DFT results

Within r2SCAN+rVV10, (Ca, Hf)-codoped w-AlN with Ca on 16.7% and Hf on 16.7% of cation sites (-1% biaxially strained (0001) film, disorder represented by a single Al32Ca8Hf8N48 SQS, concerted polarization flip through the flat-layered hexagonal structure) (remark: not checked against measurements) is found to have a switching barrier Eb of 377.4 meV per formula unit, a relative energy of the reversed state (initial state = 0, dopants not redistributed) of -15.6 meV per formula unit and a half of the polarisation reversal 2P_s along the c-axis of 118.0 μC/cm2.